DFT results

With HSE, we obtain for NbCrMo intermetallic [Imma, No. 74] a ΔE_f of 0.4 eV per atom.
Calculations on Nb2W4Mo3 [P-3m1] with r2SCAN+SOC yield a ΔE_f of 0.0 eV per atom.
Calculations on GaAgCl3Br [P1, No. 1] with r2SCAN+D3(BJ) (remark: doubtful: it includes the strain energy of another functional's geometry) yield a ΔE_f of -1.1 eV per atom.
With BEEF-vdW, we obtain for ordered Mg0.5Cd0.25Hg0.25Te [I-4, No. 82] a ΔE_f of -0.6 eV per atom.
Calculations on LiHg2TlSe4 (lithium mercury thallium selenide) [I-42m, No. 121] with TM yield a ΔE_f of -0.4 eV per atom.
With TM, we obtain for ordered TiPtGe0.5Si0.5 [R3m, No. 160] (remark: doubtful: it includes the strain energy of another functional's geometry) a ΔE_f of -0.9 eV per atom.
Calculations on CGeSi4 [Imm2, No. 44] with HSE (remark: doubtful: it includes the strain energy of another functional's geometry) yield a ΔE_f of 0.3 eV per atom.
Calculations on In4NAs2Sb [P3m1, No. 156] with PET-MAD-S 1.6 (machine-learned potential) yield a ΔE_f of -0.1 eV per atom.
Calculations on SrIrFeB2 (strontium iridium iron boride) [I-4m2, No. 119] with SevenNet-l3i5 (machine-learned potential) yield a ΔE_f of -0.3 eV per atom.
With DFT-LDA, we obtain for ordered LiMg0.5Hg0.5N [R3m, No. 160] (remark: doubtful: it includes the strain energy of another functional's geometry) a ΔE_f of -0.3 eV per atom.
Calculations on CsRbLi2Se2 [P4mm] with r²SCAN yield a ΔE_f of -1.4 eV per atom.
Calculations on ordered KAgCdSe0.5S1.5 [P1, No. 1] with r²SCAN yield a ΔE_f of -0.8 eV per atom.
Calculations on Al3B2N4Sb [R3m, No. 160] with GGA-PBEsol yield a ΔE_f of -0.7 eV per atom.
With WC, we obtain for TiWIr6 intermetallic [P4/mmm, No. 123] (remark: doubtful: it includes the strain energy of another functional's geometry) a ΔE_f of -0.6 eV per atom.
With r²SCAN, we obtain for SrGeS2 [R-3m, No. 166] a ΔE_f of -1.2 eV per atom.
Calculations on InBP2 [R3m, No. 160] with DFT-LDA (remark: doubtful: it includes the strain energy of another functional's geometry) yield a ΔE_f of 0.1 eV per atom.